phonons at Γ and the response to a field (r2SCAN) run on AgBSe2 [Pna2_1], temperature: 900, bands: hse06, carriers: electrons, doping: 19 finished: static dielectric constant εs (AMSET input) = 10.0, polar phonon effective energy ħω_eff = 27 meV
phonons at Γ and the response to a field (r2SCAN) run on Na6LaSb3 [R-3m] finished: static dielectric constant εs (AMSET input) = 24.7, polar phonon effective energy ħω_eff = 18 meV
phonons at Γ and the response to a field (r2SCAN+rVV10) run on MgPo [P6_3mc] finished: static dielectric constant εs (AMSET input) = 8.3, polar phonon effective energy ħω_eff = 33 meV
phonons at Γ and the response to a field (r2SCAN) run on Sr2HfZrN4 [R-3m], temperature: 300, bands: hse06, carriers: electrons, doping: 19 finished: static dielectric constant εs (AMSET input) = 133.2, polar phonon effective energy ħω_eff = 65 meV
phonons at Γ and the response to a field (r2SCAN) run on Y4C3 [I-43d], temperature: 600, bands: hse06, carriers: holes, doping: 19 finished: static dielectric constant εs (AMSET input) = 81.5, polar phonon effective energy ħω_eff = 38 meV
phonons at Γ and the response to a field (r2SCAN+rVV10) run on Bi3ScS6 [R-3] finished: static dielectric constant εs (AMSET input) = 33.4, polar phonon effective energy ħω_eff = 30 meV
phonons at Γ and the response to a field (r2SCAN) run on In2S3 [R-3c] finished: static dielectric constant εs (AMSET input) = 18.8, polar phonon effective energy ħω_eff = 35 meV
phonons at Γ and the response to a field (r2SCAN+rVV10) run on Ga4SnSb2Te [I-42m] finished: static dielectric constant εs (AMSET input) = 17.4, polar phonon effective energy ħω_eff = 22 meV
phonons at Γ and the response to a field (r2SCAN+rVV10) run on Zn4BiSb7 [P2_1], temperature: 600, bands: hse06, carriers: electrons, doping: 19 finished: static dielectric constant εs (AMSET input) = 14.3, polar phonon effective energy ħω_eff = 18 meV
phonons at Γ and the response to a field (r2SCAN+rVV10) run on KTl3Te2SeS [P2_1], temperature: 300, bands: hse06, carriers: electrons, doping: 19 finished: static dielectric constant εs (AMSET input) = 26.2, polar phonon effective energy ħω_eff = 11 meV
phonons at Γ and the response to a field (r2SCAN+rVV10) run on Sn3GeSe4 [Pm], temperature: 900, bands: hse06, carriers: electrons, doping: 19 finished: static dielectric constant εs (AMSET input) = 28.6, polar phonon effective energy ħω_eff = 21 meV
phonons at Γ and the response to a field (r2SCAN+rVV10) run on SnGeS2 [P21/c], temperature: 600, bands: hse06, carriers: electrons, doping: 19 finished: static dielectric constant εs (AMSET input) = 24.9, polar phonon effective energy ħω_eff = 30 meV
phonons at Γ and the response to a field (r2SCAN+rVV10) run on BiTeI [R-3m], temperature: 600, bands: hse06, carriers: electrons, doping: 19 finished: static dielectric constant εs (AMSET input) = 24.1, polar phonon effective energy ħω_eff = 15 meV
phonons at Γ and the response to a field (r2SCAN) run on scheelite LuVO4 finished: static dielectric constant εs (AMSET input) = 15.9, polar phonon effective energy ħω_eff = 59 meV
phonons at Γ and the response to a field (r2SCAN) run on NaHg2InTe4 [I-4], temperature: 600, bands: hse06, carriers: holes, doping: 19 finished: static dielectric constant εs (AMSET input) = 16.0, polar phonon effective energy ħω_eff = 11 meV
phonons at Γ and the response to a field (r2SCAN) run on CuAuGaAlTe4 [I-4], temperature: 900, bands: hse06, carriers: holes, doping: 19 finished: static dielectric constant εs (AMSET input) = 13.7, polar phonon effective energy ħω_eff = 19 meV
phonons at Γ and the response to a field (r2SCAN+rVV10) run on Pb4MgSe5 [C2/m], temperature: 600, bands: hse06, carriers: holes, doping: 19 finished: static dielectric constant εs (AMSET input) = 83.1, polar phonon effective energy ħω_eff = 20 meV
phonons at Γ and the response to a field (r2SCAN+rVV10) run on HgZnGeTe4 [I-4], temperature: 600, bands: hse06, carriers: electrons, doping: 19 finished: static dielectric constant εs (AMSET input) = 15.6, polar phonon effective energy ħω_eff = 14 meV
phonons at Γ and the response to a field (r2SCAN) run on MgZnAsI [R-3m], temperature: 900, bands: hse06, carriers: electrons, doping: 19 finished: static dielectric constant εs (AMSET input) = 14.7, polar phonon effective energy ħω_eff = 30 meV
phonons at Γ and the response to a field (r2SCAN+rVV10) run on Ba2AuP [I4_1/amd] finished: static dielectric constant εs (AMSET input) = 19.3, polar phonon effective energy ħω_eff = 23 meV
phonons at Γ and the response to a field (r2SCAN+rVV10) run on Hg3W4Mo2Se12 [C2/m], temperature: 600, bands: hse06, carriers: electrons, doping: 19 finished: static dielectric constant εs (AMSET input) = 13.9, polar phonon effective energy ħω_eff = 23 meV
phonons at Γ and the response to a field (r2SCAN) run on PbSnGeTe3 [Cm], temperature: 600, bands: hse06, carriers: holes, doping: 19 finished: static dielectric constant εs (AMSET input) = 83.7, polar phonon effective energy ħω_eff = 15 meV
phonons at Γ and the response to a field (r2SCAN+rVV10) run on BiS2 [C2/m] finished: static dielectric constant εs (AMSET input) = 52.9, polar phonon effective energy ħω_eff = 25 meV
phonons at Γ and the response to a field (r2SCAN+rVV10) run on Ca6PbN2Se [Fm-3m], temperature: 600, bands: hse06, carriers: holes, doping: 19 finished: static dielectric constant εs (AMSET input) = 37.0, polar phonon effective energy ħω_eff = 26 meV